DFT results

Crystal & Space group & Method & Remark & Result \\
\hline
MgBePb$_{2}$As$_{4}$ & I-4 & BEEF-vdW & without LO-TO splitting & ω$_{max}$(Γ) 468 1/cm \\
AgAlTe$_{2}$ (silver aluminum ditelluride) & P-4m2 & LAK & - & directionally averaged hole effective mass (harmonic mean) 0.314 m_0 \\
Zn$_{3}$Se$_{2}$S & Cmc2$_{1}$ & MS2 & doubtful: it includes the strain energy of another functional's geometry & ΔE$_{f}$ -0.69 eV atom⁻¹ \\
Sc4ZrTiIn6 & I4/mmm & r²SCAN & doubtful: two programs disagree under PBEsol & magnetic moment 0.28 μB/atom \\